DFT results

| compound | space group | method | net moment [μB/atom] |
|---|---|---|---|
| V$_{15}$IrB$_{16}$ | No. 25 | r2SCAN | 0.00 |
| Mg$_2$OSe | No. 59 | r2SCAN | 0.00 |